formula & space group & functional & result \\
\hline
GaLa$_2$Te & #63 & r2SCAN+rVV10 & DOS at E$_F$ with SOC 0.34 per eV per atom \\
SrCaMnS3 & Pnma & r²SCAN & V$_{zz}$ at the Sr nucleus -2.18 ×10²¹ V/m²; EFG asymmetry (Sr) 0.46; Sr NQCC (absolute value) 16.1 MHz; highest zero-field quadrupole resonance frequency of the Sr nuclei 2.63 MHz; V$_{zz}$ at the Ca nucleus 1.90 ×10²¹ V/m²; EFG asymmetry (Ca) 0.59 \\
Pt$_8$LaSr$_3$ & #160 & r²SCAN & mean imaginary dielectric constant ε₂ due to interband transitions at wavelengths of 800 to 2500 nm 27 \\
SrLa2MgRu & P4/mmm & r²SCAN & closest La–Ru contact distance 2.72 Å; closest Mg–Ru contact distance 2.81 Å; closest Sr–Mg contact distance 3.84 Å \\
Ga$_4$AuPd & #123 & r²SCAN & Pd 4d electron count per atom (filled states) 9.2; centroid of the occupied Pd 4d PDOS (E$_F$ = 0) -4.00 eV; Au 5d electron count per atom (filled states) 9.5; centroid of the occupied Au 5d PDOS (E$_F$ = 0) -5.68 eV; Ga 4s electron count per atom (filled states) 1.2; centroid of the occupied Ga 4s PDOS (E$_F$ = 0) -6.43 eV \\
calcium pentafluoroaluminate & #19 & r²SCAN & conduction-band density-of-states effective mass 0.55 m_e; 300 K effective density of conduction-band states N$_C$ 1e+19 cm^-3; gap to the next-higher conduction band 0.71 eV; effective hole mass 10 m_e; hole DOS mass m$_{dh}$ 20 m_e; N$_V$ (300 K) 2.2e+21 cm^-3 \\
Sr$_6$PN$_2$I$_3$ & #12 & r2SCAN+rVV10 & V$_{zz}$ at the P nucleus 1.45 ×10²¹ V/m²; EFG asymmetry (P) 0.06; V$_{zz}$ at the N nucleus 0.99 ×10²¹ V/m²; EFG asymmetry (N) 0.07; N NQCC (absolute value) 0.490 MHz; highest zero-field quadrupole resonance frequency of the N nuclei 0.377 MHz \\
RhCaAs & #139 & r²SCAN & V$_{zz}$ at the Ca nucleus -0.85 ×10²¹ V/m²; EFG asymmetry (Ca) 0.00; Ca NQCC (absolute value) 0.842 MHz; highest zero-field quadrupole resonance frequency of the Ca nuclei 0.180 MHz; V$_{zz}$ at the Rh nucleus 2.17 ×10²¹ V/m²; EFG asymmetry (Rh) 0.78 \\
Pt$_2$Rh$_3$Fe$_4$ & #12 & r²SCAN & 11 component of the elastic stiffness tensor in Voigt notation 302 GPa; 12 component of the elastic stiffness tensor in Voigt notation 206 GPa; 13 component of the elastic stiffness tensor in Voigt notation 148 GPa; 22 component of the elastic stiffness tensor in Voigt notation 287 GPa; 23 component of the elastic stiffness tensor in Voigt notation 155 GPa; 33 component of the elastic stiffness tensor in Voigt notation 342 GPa \\
Y2Mo4Cu3C3 & C2/c & r²SCAN & DOS at the Fermi level 0.50 per eV per atom \\
InMnCsCl$_6$ & #149 & r2SCAN+U+rVV10 shifted to the HSE06 gap & index of refraction at 589 nm for light polarized perpendicular to the c-axis 1.70; index of refraction along c at a wavelength of 589 nm 1.69 \\
La4Au3O4Cl & Amm2 & r²SCAN & E$_f$ -2.65 eV atom⁻¹ \\